| Compound | Symmetry | System | Method | Remark | Result |
|---|---|---|---|---|---|
| In4PAs3 | R-3m | - | DFT-r2SCAN | doubtful: it includes the strain energy of another functional's geometry | ΔH<sub>f</sub> -0.1 eV atom⁻¹ |
| orthorhombic Ni<sub>5</sub>Pt<sub>2</sub>Mn | Pmmm | v<sub>Ni</sub> (q = 0) (site 1 of 4), supercell of 32 atoms | DFT-r2SCAN | - | density of states within about 0.4 eV of the Fermi energy 0.908 states/eV per atom; electron spin polarization in an energy window around E<sub>F</sub> -61.32 %; total spin magnetic moment of the cell 34.19 μ_B; maximum local spin moment 3.888 μ_B |
| orthorhombic MnMgRbCsF<sub>6</sub> | Pmmm | - | DFT-r2SCAN | - | ΔH<sub>f</sub> -3.3 eV atom⁻¹ |
| orthorhombic Al<sub>3</sub>SbAs<sub>2</sub> | Cmcm | - | DFT-PBEsol | - | ΔH<sub>f</sub> -0.2 eV atom⁻¹ |
| hexagonal MoNb<sub>3</sub>N<sub>4</sub> | P-6m2 | Mo<sub>Nb</sub> (q = 0) (site 2 of 2), supercell of 32 atoms | DFT-PBEsol | - | density of states within about 0.4 eV of the Fermi energy 0.376 states/eV per atom |
| Cd7Se5Te2 | I-4m2 | neutral Te vacancy, 28-atom cell | TASK | - | calculated largest spacing between adjacent energy levels near the Fermi level 1.749 eV; calculated gap between the highest occupied and lowest unoccupied levels 1.749 eV |
| trigonal CuSbF<sub>6</sub> | P-31c | - | DFT-r2SCAN | - | density of states within about 0.4 eV of the Fermi energy 0.553 states/eV per atom |
| monoclinic ZnCu<sub>2</sub>SiS<sub>2</sub>Se<sub>2</sub> | C2 | Cl<sub>S</sub>, Cl doping level: 25% | DFT-PBEsol | - | lattice constant a 12.38 angstrom; b 5.275 angstrom; lattice constant c 5.459 angstrom; doped-site bond distance d<sub>avg</sub>, averaged over the 4 nearest neighbours 2.472 angstrom; volumetric strain based on volume per atom 3.102 % |